crystal & symmetry & case & method & result \\
\hline
ScHf2Sb & I-4 & - & r²SCAN & cell volume per atom 23 Å³ per atom \\
Ca5Hg3 & I4/mcm & (102) surface & r²SCAN & specific surface energy 0.6 J m-2 \\